DFT results

formula & case & method & remark & electron barrier with polarization pointing away from the electrode minus that with it pointing toward the electrode [eV] \\
\hline
short-circuited Zr/wz-ZnO/Zr heterostructure with all layers (0001)-oriented & film 8 cation planes thick, hcp Zr electrodes strained to fit it, single polarization domain & PBEsol on r²SCAN+rVV10 geometries & the same calculation in r2SCAN+rVV10 missed its lab check; an interface reacted; sensitive to the k-mesh; a band edge is near the Fermi level in r2SCAN+rVV10, so carriers may spill into the film; includes any change in the interface's bonding & 0.03 \\